Calculations on SrSn2Te3 (space group P-3m1) with rVV10+SOC yield an elastic Debye temperature of 202.8 K.
With PBEsol, we obtain for Ca4Pd3PtZn2 (space group C2) an elastic Debye temperature of 266.1 K.
Calculations on K2PdSe2 (space group Cmc2_1) with PBEsol yield an elastic Debye temperature of 184.1 K.
Calculations on Sr2SnTe3 (space group P-3m1) with r2SCAN yield an elastic Debye temperature of 209.8 K.